DFT results

Task: estimate the HSE06 result for a (10-11) slab of Sr4S3 (space group R-3m) (3.6 Å film) (remark: doubtful: it includes the strain energy of another functional's geometry).
Answer: surface formation energy 0.62 J/m2

Task: estimate the HSE06 result for ScHfIrCu (space group F-43m).
Answer: mean density of states in a window of roughly ±0.2 eV centred on E_F 0.548 states/eV per atom and mean magnitude of the group velocity on the Fermi surface 4.602 10⁵ m/s

Q: What does r2SCAN+rVV10 give for Ca substituting for Sn in alpha-SnS (space group Pnma) (1 in 16)?
A: The substitution energy E_sub is -3.28 eV.

Task: estimate the r²SCAN result for Ru incorporated on the Sn sublattice in LN-type zinc tin trioxide (1 in 8).
Answer: total spin moment m_s of the cell 2 μ_B